Within r2SCAN+U, CaMn<sub>2</sub>SnO<sub>6</sub> [R3, No. 146] is found to have a magnetisation μ<sub>0M</sub> of 0.80 T. ZnNiTiO(PO<sub>4</sub>)<sub>2</sub> [Pnma, No. 62] was studied in r2SCAN+U, where its hole effective mass along b equals 1.5 m_e and its hole effective mass along c equals 18 m_e. MgNi2Cu [I4/mmm] was studied in r2SCAN, where its density of states at the Fermi energy equals 0.56 per eV per atom. bonattite (CuSO<sub>4</sub>·3H<sub>2</sub>O) was studied in r2SCAN, where its bulk modulus divided by modulus of rigidity equals 2.28, its longitudinal wave velocity equals 5.16 km s⁻¹, its transverse sound velocity equals 2.71 km s⁻¹, its average elastic wave velocity v<sub>m</sub> equals 3.03 km s⁻¹, its Debye temperature θ<sub>D</sub> equals 438 K and its κ<sub>ph</sub>,min equals 1.4 W/mK. GaCrSe<sub>3</sub> [P2<sub>1</sub>/m, No. 11] was studied in HSE06, where its calculated smallest direct band-gap energy E<sub>g</sub>,dir equals 1.53 eV. Within r2SCAN+U shifted to the HSE06 gap, MgCo<sub>2</sub>Mn<sub>2</sub>O<sub>8</sub> [Imm2, No. 44] is found to have a n(0) of 2.31, an ion-clamped dielectric constant of 5.34, an index of refraction at 589 nm of 2.43, a static electronic birefringence of 0.051, a birefringence value (Δn) at λ = 589 nm of 0.064 and an Abbe number of 14. Within r2SCAN, Sc<sub>4</sub>AuC<sub>2</sub>Bi [P-6m2, No. 187] is found to have a Drude plasma energy ħΩ_p of 3.83 eV, an rms Fermi velocity ⟨v_F²⟩^(1/2) of 5.08 ×10⁵ m/s, a product of electrical resistivity ρ and carrier mean free path λ of 20.6 ×10⁻¹⁶ Ω m², a minimum plasma frequency of 1.01 eV, a maximum plasma frequency of 4.64 eV and a product of resistivity and electron mean free path along the most favourable axis of 14.3 ×10⁻¹⁶ Ω m². Zr<sub>4</sub>C<sub>2</sub>BiAs [P-6m2, No. 187] was studied in r2SCAN, where its rigidity modulus equals 77.0 GPa, its Young's modulus (Y) equals 196 GPa, its Poisson's ratio σ equals 0.27, its volumetric mass density equals 7.92 g cm⁻³, its bulk modulus under hydrostatic loading equals 142 GPa and its universal anisotropy index A^U equals 0.11. Within r2SCAN, Y3InO [P63/mmc] is found to have a magnetisation μ<sub>0M</sub> of 0.15 T and a Fermi-level spin polarization of -29 %. Within r2SCAN shifted to the HSE06 gap, NaCoZnH<sub>6</sub> [P312, No. 149] is found to have a direct optical absorption onset E<sub>onset</sub> at 1 μm⁻¹ of 4.11 eV, a calculated absorption edge offset above E<sub>g</sub> of 1.12 eV, a direct optical absorption onset E<sub>onset</sub> at 10 μm⁻¹ of 5.84 eV, a linear absorption coefficient (direct transitions, 589 nm) of 0.00 per μm and a theoretical maximum power conversion efficiency of a 0.5 μm thick solar cell from direct absorption of 0.0 %. KSnVCl<sub>6</sub> [P312, No. 149] was studied in r2SCAN+U+rVV10, where its magnitude of C<sub>Q</sub>(Cl) equals 16.0 MHz and its highest pure quadrupole resonance frequency of chlorine equals 8.67 MHz. Within r2SCAN, CaSbF<sub>6</sub> [R-3, No. 148] is found to have an avg. Bader charge (Ca) of 1.72 e, an avg. Bader charge (Sb) of 2.83 e and an avg. Bader charge (F) of -0.76 e.